Task: estimate the HSE result for the As1 Cs2 Tl1 (010) surface [P2<sub>1</sub>/m] (9.9 Å film).
Answer: electron affinity (EA) 1.56 eV

Task: estimate the r²SCAN result for the Al2 In1 P1 Sb2 (11-20) surface [P3m1] (8.5 Å film).
Answer: γ<sub>surf</sub> 0.46 J/m2

Q: What does HSE give for In3Ga5Al2P6As4 [C2]?
A: The mixing enthalpy with respect to I-4m2 In<sub>4</sub>AlP<sub>3</sub>As<sub>2</sub> and I-4m2 Ga<sub>4</sub>AlP<sub>3</sub>As<sub>2</sub> is 14.60 meV atom⁻¹.

Task: estimate the GGA-PBEsol result for tetragonal calcium chloride.
Answer: calculated maximum gap around the Fermi energy 5.245 eV and calculated energy gap between occupied and unoccupied states 5.245 eV
In experiments on CaCl2 (Pnnm), the band gap is 10.5 eV (single crystal, XPS and quantum yield).

Task: estimate the GGA-PBEsol result for RhNiCuGa [F-43m].
Answer: volume per atom 12.2 Å3/atom

Task: estimate the r2SCAN+D3(BJ) result for a neutral Te vacancy (site 2 of 4) in InSbSTe2 [P1] (30-atom cell).
Answer: calculated maximum gap around the Fermi energy 0.539 eV and calculated energy gap between occupied and unoccupied states 0.539 eV

Task: estimate the GGA-PBEsol result for LaNiCu2 [P-1].
Answer: volume per atom 16.5 Å3/atom

Task: estimate the r2SCAN+D3(BJ)-ATM result for a Cu-for-Si substitution (Cu<sub>Si</sub>) (site 5 of 8) in 24R-silicon carbide [R3m] (3.12% Cu) (remark: doubtful: the moment doesn't fit the electron count, so bands are partly filled on this k-mesh).
Answer: calculated maximum gap around the Fermi energy 0.722 eV and calculated energy gap between occupied and unoccupied states 0.000 eV
In experiments on undoped SiC (24R, R3m), the band gap is 2.73 eV.